1. PS₂Se₃Sn₆ (space group C2/m): r²SCAN+rVV10 volume-normalised absorption cross-section of a small spherical particle in water over 400–700 nm 8.4 μm²/μm³, volume-normalised absorption cross-section of a small spherical particle in water over 700–1350 nm 2.6 μm²/μm³
2. Mg₃Pd₂Pt₂ (space group C2/m): r²SCAN volume-normalised absorption cross-section of a small spherical particle in water over 400–700 nm 24 μm²/μm³, volume-normalised absorption cross-section of a small spherical particle in water over 700–1350 nm 5.3 μm²/μm³
3. Hf₅PdSb₃ (space group P6₃/mcm): r²SCAN volume-normalised absorption cross-section of a small spherical particle in water over 400–700 nm 15 μm²/μm³, volume-normalised absorption cross-section of a small spherical particle in water over 700–1350 nm 5.0 μm²/μm³
4. AsSbSr (space group Cm): r²SCAN+rVV10 volume-normalised absorption cross-section of a small spherical particle in water over 400–700 nm 9.6 μm²/μm³, volume-normalised absorption cross-section of a small spherical particle in water over 700–1350 nm 3.5 μm²/μm³
5. Mg9In2Bi (space group P4/mmm): r²SCAN volume-normalised absorption cross-section of a small spherical particle in water over 400–700 nm 8.7 μm²/μm³, volume-normalised absorption cross-section of a small spherical particle in water over 700–1350 nm 2.8 μm²/μm³
6. Y6Sn2SbTe3 (space group C2/m): r²SCAN+rVV10 volume-normalised absorption cross-section of a small spherical particle in water over 400–700 nm 14 μm²/μm³, volume-normalised absorption cross-section of a small spherical particle in water over 700–1350 nm 5.7 μm²/μm³
7. Ag₂AuPt (space group C2/m): r²SCAN volume-normalised absorption cross-section of a small spherical particle in water over 400–700 nm 22 μm²/μm³, volume-normalised absorption cross-section of a small spherical particle in water over 700–1350 nm 5.4 μm²/μm³
8. Sr₄Te₅Y (space group I4/m): r²SCAN+rVV10 volume-normalised absorption cross-section of a small spherical particle in water over 400–700 nm 1.8 μm²/μm³, volume-normalised absorption cross-section of a small spherical particle in water over 700–1350 nm 7.1 μm²/μm³
9. Ag₃Al₄InSr₂ (space group P4̄m2): r²SCAN volume-normalised absorption cross-section of a small spherical particle in water over 400–700 nm 23 μm²/μm³, volume-normalised absorption cross-section of a small spherical particle in water over 700–1350 nm 5.9 μm²/μm³
10. BaPd₂Sb₂ (space group P4/nmm): r²SCAN volume-normalised absorption cross-section of a small spherical particle in water over 400–700 nm 27 μm²/μm³, volume-normalised absorption cross-section of a small spherical particle in water over 700–1350 nm 7.6 μm²/μm³
11. In₂Pd₃Pt (space group Cmmm): r²SCAN volume-normalised absorption cross-section of a small spherical particle in water over 400–700 nm 19 μm²/μm³, volume-normalised absorption cross-section of a small spherical particle in water over 700–1350 nm 4.8 μm²/μm³
12. Ga₂RhZr₂ (space group P4/mbm): r²SCAN volume-normalised absorption cross-section of a small spherical particle in water over 400–700 nm 12 μm²/μm³, volume-normalised absorption cross-section of a small spherical particle in water over 700–1350 nm 5.3 μm²/μm³